Computed values

| Compound | Space group | System | Functional | Remark | Result |
|---|---|---|---|---|---|
| Ba2CrNbO6 | Fm-3m | +1.6% uniaxial strain along [111] | TASK | not the ground state | largest spin moment on one atom 2.960 μB |
| neptunium disilicide (NpSi2) | C2/c | +3% biaxial strain in the (001) plane | HSE06 | - | calculated band gap 0.00 eV |
| K2InH5 | P4/mmm | - | vdW-DF-cx | - | bulk modulus 17 GPa |
| InGa2Al3P6 | R3 | on the lattice of InGa2Al3As6 | LDA | - | calculated band gap 1.13 eV |